Simulation summary

## beta-trigermanium tetranitride (0001) surface, 7.8 Å film
PBEsol+D3(BJ) results
theoretical VBM–CBM gap: 0.63 eV

## Mg2STe (Cm), Bi substituting for Te (site 1 of 2), 12.5% Bi
HSE03 results
theoretical max. energy gap near E$_F$: 1.234 eV
theoretical energy of the lowest unoccupied state relative to the highest occupied state: 0.000 eV

## CrFeTe$_2$ (11$\bar{2}$0) surface (P$\bar{3}$m1, No. 164), 4.0 Å film
DFT (PBEsol) results
net magnetization: 1.23 μ_B/atom

## Sn$_2$CdSeTe$_2$ (010) surface (P2$_1$/m, No. 11), 4.4 Å film
DFT-LDA results
ionization potential: 5.21 eV